{"formula": "a-InGaZnO4 (cooling rate 3 K/ps)", "case": "Zn atom (bonded to 4 O at 1.89 to 2.09 Å), defect-free, quenched sample 2", "xc": "HSE06 on r2SCAN geometries", "remark": "such values missed their lab check; a learned potential made the glass", "⁶⁷Zn NQCC (C_Q) [MHz]": 21.9}